{"formula": "ZnF2(110)", "case": "reaction Zn(NMe3)* + 2 F* → Zn vacancy + ZnF2(NMe3)(g) at a top Zn atom (originally bonded to 5 F), 1.65 nm² cell", "xc": "r²SCAN+rVV10", "remark": "not checked against measurements", "energy cost of releasing the etch product from the surface into the gas phase [eV]": 4.63}
{"formula": "alpha-AlF3 (01-12), 6-fold coordinated site", "case": "reaction Al(C2H5)2* + F* → Al vacancy + AlF(C2H5)2(g) at a top Al atom (originally bonded to 6 F), 1.92 nm² surface cell", "xc": "rev-vdW-DF2//r²SCAN+rVV10", "remark": "not checked against measurements; a state may be metastable", "energy cost of releasing the etch product from the surface into the gas phase [eV]": 3.28}
{"formula": "β-ZrF4(-111)", "case": "reaction Zr(NH3)2* + 4 F* → Zr vacancy + ZrF4(NH3)2(g) at a top Zr atom (originally bonded to 6 F), 1.80 nm² cell", "xc": "rev-vdW-DF2//r²SCAN+rVV10", "remark": "not checked against measurements; a state may be metastable", "energy cost of releasing the etch product from the surface into the gas phase [eV]": 2.29}
{"formula": "β-ZrF4 (100) surface", "case": "reaction Zr(CH3COO)3* + F* → Zr vacancy + ZrF(CH3COO)3(g) at a top Zr atom (originally bonded to 6 F), 1.54 nm² surface cell", "xc": "ωB97M-V//r²SCAN+rVV10", "remark": "not checked against measurements", "energy cost of releasing the etch product from the surface into the gas phase [eV]": 5.24}
{"formula": "fluorinated monoclinic ZrO2(-111), with 18.0 F per nm²", "case": "reaction Zr(OiPr)3* + F* → Zr vacancy + ZrF(OiPr)3(g) at a top Zr atom (originally bonded to 6 F; already out on the surface, 6.4 Å from its lattice site), in a rebuilt form of the surface, 1.33 nm² cell", "xc": "RPBE//r²SCAN+rVV10", "remark": "not checked against measurements; includes a rearrangement of the surface; the surface has many rebuilt forms, and lower ones may exist; the surface is metastable, as it has a lower form", "energy cost of releasing the etch product from the surface into the gas phase [eV]": 0.03}